DFT results

## Ti6ThN2 in P21212, No. 18
DFT-r2SCAN results
net moment: 0.00 μB per atom

## Sr3HfO5 in Pnma
DFT-r2SCAN results
net moment: 0.00 μB per atom

## LiCo3Ni4H2 in P-3m1
DFT-r2SCAN results
remark: the magnetic order is undecided
net moment: 0.75 μB per atom

## titanium dioxide (TiO2) in C2/c, No. 15
DFT-r2SCAN results
net moment: 0.00 μB per atom

## Ga2PtSiS6 in C2/c, No. 15
r2SCAN+rVV10 results
net moment: 0.00 μB per atom

## W3O5 in P21/c, No. 14
DFT-r2SCAN results
net moment: 0.00 μB per atom

## In9B in Pmmn
DFT-r2SCAN results
net moment: 0.00 μB per atom

## Cu3TlO4 in Fm-3m, No. 225
r2SCAN+U results
net moment: 0.00 μB per atom

## W5O12 in Pbcn, No. 60
r2SCAN+U results
net moment: 0.00 μB per atom

## MoKO2 in P-1, No. 2
DFT-r2SCAN results
net moment: 0.00 μB per atom

## Fe5Mn5Si6 in Amm2, No. 38
DFT-r2SCAN results
net moment: 1.52 μB per atom

## RuIrO5 in P-1
r2SCAN+rVV10 results
net moment: 0.00 μB per atom